First-principles data

r²SCAN gives LaInSe3 (P2_1/m) a hole effective mass m_h* harmonically averaged over directions of 0.768 m_0, a Hill shear modulus of 11.46 GPa, a VRH-averaged elastic modulus E of 31.32 GPa, a ν_H of 0.367 and a polycrystalline longitudinal sound velocity of 3.160 km s⁻¹.
GW (G0W0 from HSE06) predicts that tetragonal BaO2 (I4/mmm) (under biaxial strain of -3% in the (110) plane) has a calculated VBM–CBM gap of 4.34 eV.
HSE06+D3(BJ) predicts that BiSbAs2 (R3m) (+0.5% uniaxial strain along [1-100]) has an atomic volume of 26.0 Å3/atom.
r²SCAN gives Cu4Zn2Si2Se5S3 (P1) an atomic volume of 19.9 Å3/atom.
r²SCAN gives Ba2CaSrNb2O9 (P-3m1) an atomic volume of 15.3 Å3/atom.
r²SCAN gives MnFe2Pt (I4/mmm) (using the MnFe2Ni cell parameters) (remark: doubtful: it relaxed to a cell whose proportions differ from the given one's by over 8%) a magnetic moment of 2.31 Bohr magnetons per atom.
TPSSh gives Cs5CuO2Te (P4/mmm) (at a pressure of 1 GPa) a calculated E_g^dir of 1.823 eV.
HSEsol predicts that TiRuCoGa (F-43m) has a lowest q = 0 optical phonon frequency ν_opt (minus sign if imaginary) of 238.6 cm^-1.
r²SCAN predicts that Sn3Si5 (R3m) has a lowest q = 0 optical phonon frequency ν_opt (minus sign if imaginary) of 50.56 cm^-1.
r²SCAN predicts that CrB-type ScSi (-3% uniaxial strain parallel to [010]) has a first-shell Sc bond distance (max.) of 2.910 Å and a ⟨ε_⊥⟩ of 0.467 %.
PET-OMat-S (machine-learned potential) predicts that RuCu (I4_1/amd) (remark: without LO-TO splitting) has an ω_max(Γ) of 247 cm^-1.
MACE-MPA-0 (machine-learned potential) gives TaNbCo2Si2 (P-4m2) a Hill shear modulus of 71.02 GPa, a VRH-averaged elastic modulus E of 190.4 GPa, a c11 of 295.5 GPa, a c12 of 153.0 GPa, a c13 of 149.1 GPa and a c33 of 298.4 GPa.
GGA-PBEsol gives HfSiC2 (P3m1) (+1% uniaxial strain parallel to [0001]) an atomic volume of 13.1 Å3/atom.
GGA-PBEsol predicts that Pd3GeSi2 (P4/mmm) has an atomic volume of 14.5 Å3/atom.
vdW-DF-C09 gives Rh2ZnB2 (I4/mmm) a N(E) within ~0.2 eV of E_F of 0.245 states/eV per atom.
r²SCAN predicts that Hf2ZrAl (P4/mmm) has an atomic volume of 20.4 Å3/atom.
r²SCAN predicts that ScInS3 (P2_1/m) has an E_f of -1.47 eV atom⁻¹.
SevenNet-l3i5 (machine-learned potential) gives Hf2GeN (P63/mmc) (+2.4% biaxial strain in the (0001) plane) a strain energy per atom of 11.43 meV atom⁻¹ and a mean biaxial stress (tension positive) of 4.976 GPa.
TPSS predicts that Pd2InAl (P4/mmm) has a N(E) within ~0.2 eV of E_F of 0.326 states/eV per atom.
HSE predicts that LiTlZrF6 (P312) has a lowest q = 0 optical phonon frequency ν_opt (minus sign if imaginary) of 43.80 cm^-1.
DFT-LDA gives KLi2SeCl (I4mm) an electron band mass of 0.41 m_0.
HSE predicts that NaAg3ZrSe4 (P-43m) has a calculated VBM–CBM gap of 2.16 eV.
vdW-DF3-opt2 gives HfIn5 (Cmmm) a N(E) within ~0.2 eV of E_F of 0.578 states/eV per atom.
BEEF-vdW gives NbCoSi (F-43m) (under uniaxial strain of +4.5% in the [111] direction, other dimensions fixed) a calculated VBM–CBM gap of 0.86 eV.